Simulation summary

Compound	Space group	System	Functional	Remark	γ_surf [J/m²]
CaAs2(001) slab	#62	5.2 Å film	DFT-PBEsol	-	0.74
BaN6 (barium diazide)	#11	(010) slab, 10.8 Å film	DFT (r2SCAN)	-	0.34
ScNb2O6(010) slab	#14	7.1 Å film	SevenNet-l3i5 (machine-learned potential)	-	0.80
NpPd2Ge2	I4/mmm	(100) surface, 6.2 Å film	DFT (LDA)	-	1.67
Rh2Sn(001) slab	#62	8.0 Å film	DFT (r2SCAN)	-	1.66
La4In2O(100) slab	#139	4.9 Å film	r2SCAN+D3(BJ)	-	0.95
Mg4SnSb(101) slab	#123	11.8 Å film	DFT (r2SCAN)	-	0.51
Y3RhGa3Sn2(10-10) slab	#189	18.6 Å film	r2SCAN+SOC	doubtful: it includes the strain energy of another functional's geometry	0.87